crystal  space group  case  functional  specific surface energy [J m⁻²]
AlInN₂(100) surface  #33  11.5 Å thick film  DFT (PBE)  1.6